Computed values

Crystal  Symmetry  Theory  Resistivity ρ at 300 K [μΩ cm]
Y2RhSi3  P63/mmc  r2SCAN meta-GGA  35.0
La2IrIn8  P4/mmm  r2SCAN meta-GGA  22.0
ZrNiAl-type YPdAl  -  r2SCAN meta-GGA  34.0
LaSbTe  P4/nmm, No. 129  PBEsol+SOC  36.0
Sc3Zn3N  Fd-3m  r2SCAN meta-GGA  98.0
Ti$_{4}$GeSi$_{7}$  I2$_{1}$2$_{1}$2$_{1}$, No. 24  r2SCAN meta-GGA  14.0
LaNi$_{2}$Al$_{3}$  Cmcm, No. 63  r2SCAN meta-GGA  23.0
YPdGa2  Cmcm  r2SCAN meta-GGA  23.0
Ba3Ge2N2  P21/m  r2SCAN meta-GGA  65.0
PdAuBi$_{2}$  P-3m1, No. 164  PBEsol+SOC  20.0
V$_{3}$GaC  Cmcm, No. 63  r2SCAN meta-GGA  72.0
Co3SnGe2  P6/mmm  PBEsol+SOC  9.0
ZrNi$_{2}$Al$_{5}$  I4/mmm, No. 139  r2SCAN meta-GGA  14.0
Pd$_{3}$In  Pm-3m, No. 221  r2SCAN meta-GGA  10.0
Pt5ZnAs  P4/mmm  r2SCAN meta-GGA  25.0
ZrCuSiAs  P4/nmm, No. 129  r2SCAN meta-GGA  18.0
Li$_{3}$Hg  Fm-3m, No. 225  PBEsol+SOC  22.0
TiW$_{3}$  Fm-3m, No. 225  PBEsol+SOC  7.5
ThNiIn  P-62m, No. 189  r2SCAN meta-GGA  55.0
YPtIn  P-62m, No. 189  r2SCAN meta-GGA  44.0
TmAu$_{3}$Al$_{7}$  R-3c, No. 167  r2SCAN meta-GGA  18.0
TaW  Imma, No. 74  r2SCAN meta-GGA  8.3
Ta6RhIr  Pm-3  r2SCAN meta-GGA  20.0
tetragonal V$_{2}$O(PO$_{4}$)  -  GGA-PBEsol  300.0